We ran DFT-r2SCAN on a Zn atom (with a share of the trapped electrons; neighbours O at 1.96, 1.99 and 2.08 Å; nearest metal In at 2.82 Å; 4.08 Å from the defect) at interstitial H (charge -1; as a hydroxyl; nearest metals Zn at 2.5 Å, In at 2.5 Å, Zn at 2.5 Å, In at 2.9 Å and Zn at 3.1 Å) in a-InZnO (In:Zn = 2:1) (remark: a learned potential made the glass; it may ionize in a larger cell; metals trap two of the electrons, and in HSE06 such forms are almost never as stable as charge +1) and found that its increase in s-electron count within the atomic sphere relative to the same atom without the defect is 0.05. We ran DFT-r2SCAN on a Ga atom (with a share of the trapped electrons; neighbours O at 1.85, 1.99 and 2.05 Å; nearest metal Zn at 2.36 Å; 2.46 Å from the defect) at interstitial H (charge -1; as a hydroxyl; nearest metals Ga at 2.5 Å, Ga at 2.6 Å, Zn at 2.6 Å, Zn at 2.9 Å and Zn at 3.4 Å) in a-GaZnO (Ga:Zn = 1:1) (remark: a learned potential made the glass; metals trap two of the electrons; includes a lasting rearrangement of the glass) and found that its increase in s-electron count within the atomic sphere relative to the same atom without the defect is 0.13. When a Ga atom (with a share of the trapped electrons; neighbours O at 1.85, 1.88 and 1.97 Å; nearest metal Ga at 2.65 Å; 1.42 Å from the defect) at an O vacancy (charge 0; the missing O was bonded to 2 Ga and 1 Zn; nearest metals Ga at 1.4 Å, Ga at 1.5 Å, Zn at 2.1 Å, Zn at 3.1 Å and Ga at 3.1 Å) in a-GaZnO (Ga:Zn = 2:1) is calculated with DFT-r2SCAN (remark: a learned potential made the glass), the increase in s-electron count within the atomic sphere relative to the same atom without the defect is 0.07. When an In atom (with a share of the trapped electrons; neighbours O at 2.09, 2.14, 2.21 and 2.22 Å; nearest metal In at 3.16 Å; 4.34 Å from the defect) at interstitial H (charge -1; as a hydroxyl; nearest metals In at 2.5 Å, In at 2.7 Å, In at 2.8 Å, In at 2.9 Å and In at 2.9 Å) in amorphous In2O3 is calculated with DFT-r2SCAN (remark: a learned potential made the glass; it may ionize in a larger cell; metals trap two of the electrons, and in HSE06 such forms are almost never as stable as charge +1; includes a lasting rearrangement of the glass), the increase in s-electron count within the atomic sphere relative to the same atom without the defect is 0.09. We ran DFT-r2SCAN on a Ga atom (with a share of the trapped electrons; neighbours O at 1.93, 1.97, 2.04 and 2.25 Å; nearest metal Ga at 2.38 Å; 4.48 Å from the defect) at interstitial H (charge -1; as a hydroxyl; nearest metals Ga at 2.1 Å, Ga at 2.3 Å, In at 2.4 Å, Zn at 2.7 Å and Zn at 3.2 Å) in In-Ga-Zn oxide (amorphous, 2:3:1 metal atomic ratio) (remark: a learned potential made the glass; the structure isn't a minimum in HSE06; metals trap two of the electrons, and in HSE06 such forms are almost never as stable as charge +1) and found that its increase in s-electron count within the atomic sphere relative to the same atom without the defect is 0.09. We ran DFT-r2SCAN on an In atom (with a share of the trapped electrons; neighbours O at 2.20, 2.27, 2.28, 2.29 and 2.41 Å; nearest metal Ga at 2.86 Å; 1.78 Å from the defect) at an O vacancy with one H 2.3 Å away (charge -1; as H on metal; the missing O was bonded to 2 In and 1 Ga; the metals nearest to the vacant site are Ga at 1.4 Å, In at 1.8 Å, In at 2.2 Å, Ga at 3.3 Å and Zn at 3.5 Å) in amorphous InGaZnO4 cooled from the melt at 3 K/ps (remark: a learned potential made the glass; metals trap two of the electrons, and in HSE06 such forms are almost never as stable as charge +1) and found that its increase in s-electron count within the atomic sphere relative to the same atom without the defect is 0.09. When an In atom (with a share of the trapped electrons; neighbours O at 2.02, 2.06 and 2.16 Å; nearest metal Zn at 2.70 Å; 1.62 Å from the defect) at an O vacancy (charge 0; the missing O was bonded to 1 In, 1 Ga and 1 Zn; nearest metals Ga at 1.6 Å, In at 1.6 Å, Zn at 2.0 Å, In at 3.3 Å and Zn at 3.4 Å) in In-Ga-Zn oxide (amorphous, 2:1:2 metal atomic ratio) is calculated with DFT-r2SCAN (remark: a learned potential made the glass), the increase in s-electron count within the atomic sphere relative to the same atom without the defect is 0.09. We ran DFT-r2SCAN on an In atom (with a share of the trapped electrons; neighbours O at 2.03, 2.10 and 2.21 Å; nearest metal In at 2.71 Å; 3.85 Å from the defect) at interstitial H (charge -1; as a hydroxyl; nearest metals Zn at 2.4 Å, Zn at 2.7 Å, In at 2.7 Å, In at 2.9 Å and In at 2.9 Å) in In-Ga-Zn oxide (amorphous, 3:1:1 metal atomic ratio) (remark: a learned potential made the glass; metals trap two of the electrons, and in HSE06 such forms are almost never as stable as charge +1; includes a lasting rearrangement of the glass) and found that its increase in s-electron count within the atomic sphere relative to the same atom without the defect is 0.15. We ran DFT-r2SCAN on a Ga atom (with a share of the trapped electrons; neighbours O at 1.89, 1.91 and 1.94 Å; nearest metal Zn at 2.56 Å; 1.51 Å from the defect) at an O vacancy with one H 2.1 Å away (charge -1; as H on metal; the missing O was bonded to 1 Ga and 2 Zn; the metals nearest to the vacant site are Ga at 1.5 Å, Zn at 1.6 Å, Zn at 1.9 Å, Ga at 3.3 Å and Zn at 3.4 Å) in In-Ga-Zn oxide (amorphous, 1:1:4 metal atomic ratio) (remark: a learned potential made the glass; it may ionize in a larger cell; metals trap two of the electrons, and in HSE06 such forms are almost never as stable as charge +1) and found that its increase in s-electron count within the atomic sphere relative to the same atom without the defect is 0.10. We ran DFT-r2SCAN on a Zn atom (with a share of the trapped electrons; neighbours O at 1.92 and 1.94 Å; nearest metal Zn at 2.39 Å; 1.74 Å from the defect) at an O vacancy with one H 3.9 Å away (charge -1; as H on metal; the missing O was bonded to 1 In and 3 Zn; the metals nearest to the vacant site are Zn at 1.5 Å, Zn at 1.7 Å, Zn at 1.8 Å, Zn at 2.6 Å and Zn at 2.9 Å) in a-InZnO (In:Zn = 1:3) (remark: a learned potential made the glass; metals trap two of the electrons, and in HSE06 such forms are almost never as stable as charge +1) and found that its increase in s-electron count within the atomic sphere relative to the same atom without the defect is 0.18. When a Ga atom (with a share of the trapped electrons; neighbours O at 1.85, 1.90 and 1.91 Å; nearest metal Ga at 2.38 Å; 1.56 Å from the defect) at an O vacancy holding one H (charge -1; as H on metal; the missing O was bonded to 2 In and 2 Ga; nearest metals Ga at 1.6 Å, Ga at 1.7 Å, In at 2.5 Å, In at 2.9 Å and In at 3.5 Å) in In-Ga-Zn oxide (amorphous, 3:2:1 metal atomic ratio) is calculated with DFT-r2SCAN (remark: a learned potential made the glass; metals trap two of the electrons, and in HSE06 such forms are almost never as stable as charge +1; includes a lasting rearrangement of the glass), the increase in s-electron count within the atomic sphere relative to the same atom without the defect is 0.09. When a Zn atom (with a share of the trapped electrons; neighbours O at 1.97, 2.11 and 2.15 Å; nearest metal Ga at 2.58 Å; 1.71 Å from the defect) at an O vacancy holding one H (charge -1; as H on metal; the missing O was bonded to 1 In, 1 Ga and 1 Zn; nearest metals Ga at 1.6 Å, Zn at 1.7 Å, In at 2.5 Å, Zn at 3.2 Å and Ga at 3.2 Å) in In-Ga-Zn oxide (amorphous, 1:2:1 metal atomic ratio) is calculated with DFT-r2SCAN (remark: a learned potential made the glass; metals trap two of the electrons, and in HSE06 such forms are almost never as stable as charge +1), the increase in s-electron count within the atomic sphere relative to the same atom without the defect is 0.06.